DFT results

Crystal & System & Method & Remark & Result \\
\hline
pristine β-Ga2O3(010) & S atom (in SH; bonded to H, and to 2 Ga of the surface) of reacted H2S (split into SH (on Ga) and H (on O)), adsorbed at an areal density of 0.73/nm² & HSE06 ΔSCF on r2SCAN+rVV10 geometries & its lab check passed, but had no case like this; the surface is metastable, as it has a lower form; other products may be lower & S 2p3/2 binding energy (referenced to the vacuum level of the adsorbate-free surface, calibrated to one measured line) 169.00 eV \\
amorphous In-Ga-Zn oxide (In:Ga:Zn = 4:1:1) & O atom (bonded to 1 In and 2 Zn; 3.76 Å from the defect) at an O vacancy holding one H (charge +1; as H on metal; the missing O was bonded to 3 In and 1 Zn; nearest metals In at 2.2 Å, In at 2.3 Å, Zn at 2.5 Å, In at 2.6 Å and Ga at 3.3 Å) & LAK on r2SCAN geometries & such values missed their lab check; a learned potential made the glass & C_Q(¹⁷O) 4.46 MHz \\
fourth transition state (TS4) of HF attack on the Si-N bond of the silicon nitride model cluster SiF3-NHSiH3 in water & 4 further explicit waters, etchant at 1 mol/L, associative path; at this point: Si-N breaks and H transfer & B3LYP-D4/C-PCM & - & d(Si–N) for the bond to the leaving group 3.164 angstrom; magnitude of the unstable-mode frequency 62 cm⁻¹ \\
monoclinic HfO2 & S–Sc complex (S(O)–Sc(Hf)), minimum-energy configuration at every charge state & r²SCAN & not checked against measurements & lowest principal elastic dipole moment at charge -1 and EF = Ev (positive sign: defect expands the lattice) -1.8 eV; median eigenvalue of Pij for q = -1 and EF = Ev (positive = lattice expansion) 11.0 eV; P_max(q = -1, EF = E_VBM), largest eigenvalue of the elastic dipole tensor (positive = expansion) 21.6 eV \\
uncharged 180° domain wall in an SnS-type monolayer of Sn2SSe (Sn and S above, Sn and Se below) & started on a row with a lower metal, two walls per 10 cells & r2SCAN+rVV10 & not checked against measurements; the wall may be at a saddle, and functionals differ widely & σDW (negative if stripe domains are more stable) 55.86 meV/Å; wall width (steepest-slope definition, between rows) 5.2 angstrom; peak polar displacement between the walls normalised to that of the uniformly polarised layer 1 \\
SiFI* → SiI* + F* on the Si/Ti-terminated C54-TiSi2(131) surface (lattice parameters a < b < c) & - & RPBE//rev-vdW-DF2 & not checked against measurements & reaction energy E_rxn, non-interacting separate adsorbates -0.67 eV \\
(CH3)3CNH2(ad) on an Ir(111) slab preloaded with 1.9 C5H4Et groups per nm² & cell cross-section 1.61 nm^2 & rev-vdW-DF2 & this method missed its lab check on clean surfaces & chemisorption or physisorption energy (negative if bound) -1.32 eV \\
amorphous In-Zn oxide (In:Zn = 1:2) & Zn atom (bonded to 4 O; 3.91 Å from the defect) at interstitial H (charge -1; as H on metal; nearest metals Zn at 1.9 Å, In at 1.9 Å, Zn at 1.9 Å, Zn at 3.2 Å and Zn at 3.2 Å) & r²SCAN & such values missed their lab check; a learned potential made the glass; usually not the lowest form at this charge; includes a lasting rearrangement of the glass & C_Q (e²qQ/h) of ⁶⁷Zn 23.9 MHz; electric field gradient asymmetry parameter 0.57 \\
near-interface Ga dangling bond backed by three N, Si3N4 on the polar faces of Al0.25Ga0.75N & 0.6 Å into the Al0.25Ga0.75N from interface 1, the metal face, (0001), of Al0.25Ga0.75N against Si3N4, total charge 0, reaction: Ga• + HF → Ga-F + H & r²SCAN & one path at one site in one model; a carrier stays in the bands, so the reacting atoms have another charge; not checked against measurements & total-energy change from separated reactants to separated products -0.34 eV \\
the reaction CH3CO* → CH2CO* + H* on Al/Ru-terminated RuAl(110) & - & harmonic transition-state theory on rev-vdW-DF2 & this method missed its lab check on barriers & log10 of the rate constant of the forward reaction in s⁻¹ at 200 °C 8.6; log10 of the rate constant of the forward reaction in s⁻¹ at 300 °C 9.4; log10 of the rate constant of the forward reaction in s⁻¹ at 400 °C 9.9; common logarithm of the rate constant of the back reaction in s⁻¹ per site, at 300 °C and unit coverages 8.7 \\
bare InP(110) & Cl atom (bonded to In of the surface) of reacted Si2Cl6 (split into Cl5Si2 (on P) and Cl (on In)), coverage 0.68 per nm² & HSE06 ΔSCF on r2SCAN+rVV10 geometries & not checked against measurements; other products may be lower & Cl 2p3/2 core-electron binding energy shift (ΔCEBE) relative to Cl bound to Si in an isolated Si2Cl6 molecule -3.91 eV \\
InGaZnO4 (amorphous, low density, 5.53 g/cm³) & O atom (bonded to 1 Ga and 2 Zn; 3.78 Å from the defect) at two interstitial H from a split H2 (charge 0; as one H on metal and a hydroxyl; the metals nearest to either H are Zn at 1.6 Å, Ga at 2.4 Å, Zn at 2.5 Å, Ga at 2.6 Å and Zn at 2.7 Å) & HSE06 on r2SCAN geometries & such values missed their lab check; a learned potential made the glass & C_Q(¹⁷O) -3.92 MHz \\